Q: What does r2SCAN on HSE06 geometries give for interstitial cobalt in silicon (charge 0, spin 1/2, about D3d symmetry, nucleus: Si with 4 Si at 2.36 Å, 5.9 Å from the atom with the most spin, mean of 12 alike) (remark: not HSE06's ground state)?
A: The net spin on the atom (in its Voronoi cell) is -0.003 electrons.

Task: estimate the r2SCAN meta-GGA result for a Ga atom (neighbours O at 1.88, 1.95 and 1.98 Å; nearest metal Ga at 3.16 Å; 1.7 Å from the defect) with the most spin in its sphere at an O vacancy holding one H (charge 0; as H on metal; the missing O was bonded to 3 Ga; nearest metals Ga at 1.7 Å, Ga at 2.5 Å, Ga at 2.7 Å, Ga at 3.2 Å and Ga at 3.7 Å) in am-Ga2O3 (remark: not checked against measurements; a learned potential made the glass; this method's Ga and In couplings were 30 to 70% too small in two measured radicals; the isotropic part lacks core polarization; this form is never the stable one in HSE06).
Answer: isotropic ⁶⁹Ga hyperfine coupling 4853 MHz, principal ⁶⁹Ga hyperfine value (smallest in size) 4777 MHz, principal ⁶⁹Ga hyperfine value (middle in size) 4778 MHz and principal ⁶⁹Ga hyperfine value (largest in size) 5005 MHz

Task: estimate the ωB97X-D3(BJ) result for the reactant complex of the gas-phase ligand exchange Cu(hfac)(vtms) + BH3 → CuH(vtms) + BH2OC(CF3)(CHC(CF3)(O)) (singlet; hfac: hexafluoroacetylacetonate, vtms: vinyltrimethylsilane, SiC5H12).
Answer: Cu-O distance (bond that the reaction breaks) 2.10 Å, Cu-O Mayer bond order (bond that the reaction breaks) 0.61, B-H distance (bond that the reaction breaks) 1.25 Å, B-H Mayer bond order (bond that the reaction breaks) 0.80, Cu-H distance (bond that the reaction forms) 1.88 Å and Cu-H Mayer bond order (bond that the reaction forms) 0.18

Q: What does HSE06 on r2SCAN geometries give for an O atom (bonded to 2 Ga and 1 Zn at 1.84 to 2.03 Å) in amorphous multicomponent oxide with In, Ga and Zn cations in a mole ratio of 2:3:1 (quenched sample no. 5, free of defects) (remark: such values missed their lab check; a learned potential made the glass)?
A: The quadrupole coupling C_Q of ¹⁷O is 6.49 MHz.

Q: What does r2SCAN+rVV10 give for the reaction Zn-O + CH3OH → Zn-OCH3 + H-O of one molecule with one Zn-O bond in amorphous Zn2SiO4 (at one 3.34 Å bond picked for a low transition state, with the attacked Zn bonded to 3 O, and the leaving O to 1 Si and 2 Zn at angles of 65°, 113° and 139° to the bond, before the molecule comes) (remark: a learned potential made the glass)?
A: The Bader charge of the attacked Zn is 1.32 e and the Bader charge of the leaving O is -1.47 e.

Task: estimate the ωB97X-D3(BJ) result for the gas-phase ligand exchange MoI4 + BCl3 → MoClI3 + BCl2I.
Answer: transition-state entropy at 298 K and 1 bar (relative to the separated reactants, triplet path, step 1 of 2) -163.5 J/(mol K) and zero-point contribution to the transition-state enthalpy (relative to the separated reactants, triplet path, step 1 of 2) 0.5 kJ/mol

Q: What does r2SCAN+rVV10 on rev-vdW-DF2 geometries give for an ordered monolayer of the amine C10H6F17N (R-NH2 → RNH2*, R = 1H,1H,2H,2H-perfluorodecyl) on bare tetragonal SrTiO3(001), TiO2-ended (remark: not checked against measurements; a small difference, which magnifies errors)?
A: The reaction energy per added molecule (on going from 1.65 to 2.20 per nm², negative if favourable) is -1.8 eV and the reaction energy per added molecule (on going from 2.20 to 3.30 per nm², negative if favourable) is -1.9 eV.

Q: What does PBEsol ΔSCF on r2SCAN+rVV10 geometries give for an O atom (in C3H8AlO2; bonded to C and Al, and to Hf of the surface) of the adsorbed product of the step O-AlMe(OiPr)* + H2O → O-Al(OH)(OiPr)* + CH4 (earlier: AlMe2(OiPr) monomer binds at O-H and loses Me as CH4) on hydroxylated (-111) face of monoclinic-phase HfO2 bearing 2.3 terminal and 2.3 bridging OH groups per square nanometer (at a coverage of 0.76/nm²) (remark: its lab check passed, but had no case like this; the product may have lower forms)?
A: The core-level O 1s binding energy (from the vacuum level of the adsorbate-free surface, calibrated to one measured line) is 536.85 eV and the core-level O 1s binding-energy shift (relative to the substrate's own line) is 1.50 eV.